First-principles data

Compound; System; Functional; Remark; Energy barrier measured from the isolated adsorbed reactants [eV]
the reaction cyclo[CCHCHCHCHCH]* + O* → cyclo[CCCHCHCHCH]* + OH* on Rh(111); -; rev-vdW-DF2; this method missed its lab check; 1.51
surface reaction NH3* + O* ⟶ NH2* + OH* on the Ir(111) slab; -; r²SCAN+rVV10//rev-vdW-DF2; the same calculation in rev-vdW-DF2 missed its lab check; 1.13
surface reaction CCHCHCHCCHC* + O* ⟶ CCHCCHCHCC* + OH* on the Ru(10-11) slab; -; rev-vdW-DF2; this method missed its lab check; 1.75
reaction Mo(acac)* + O* → Mo(CH3C(O)CC(CH3)O)* + OH* on Mo(110); acac: acetylacetonate; optB88-vdW//rev-vdW-DF2; "the same calculation in rev-vdW-DF2 missed its lab check; the barrier may be far too high, as the path may not begin at the reactant's lowest pose"; 1.82
reaction Co(acac)* + O* → Co(CH3C(O)CHC(CH2)O)* + OH* on Co(0001); acac: acetylacetonate; rev-vdW-DF2; "this method missed its lab check; the barrier may be too low, as DFT didn't follow the whole path"; 1.04
surface reaction WOF4* + B* ⟶ WOF3* + BF* on the W(110) slab; -; r²SCAN+rVV10//rev-vdW-DF2; the same calculation in rev-vdW-DF2 missed its lab check; 0.87
the reaction Si3H8* + I* → SiH3SiH2SiH2* + HI* on Si-terminated ZrSi2(021) (axes c < a < b); -; rev-vdW-DF2; "this method missed its lab check; a pose with a barely broken bond is lower; the barrier may be too low, as DFT didn't follow the whole path"; 1.46
the reaction AlH(CH3)2I* + TiI3* → Ti(CH3)I3* + AlH(CH3)I* on Al-terminated γ-TiAl(110); -; optB88-vdW//rev-vdW-DF2; "the same calculation in rev-vdW-DF2 missed its lab check; an adsorbate has partly split; only an estimate, as no saddle converged"; 0.19
the reaction H2O* + Cl* → HCl* + OH* on Cu(111); -; rev-vdW-DF2; this method missed its lab check; 1.14
the reaction NH2* + O* → NH* + OH* on Al-terminated RuAl(100); -; optB88-vdW//rev-vdW-DF2; "the same calculation in rev-vdW-DF2 missed its lab check; a lower minimum lies just before the saddle"; 0.69
surface step Al(C2H5)3* + TaF5* → Al(C2H5)3F* + TaF4* on the aluminum-terminated (110) face of Al3Ta; -; optB88-vdW//rev-vdW-DF2; "the same calculation in rev-vdW-DF2 missed its lab check; only an estimate, as no saddle converged; further bonds break past the saddle"; 0.12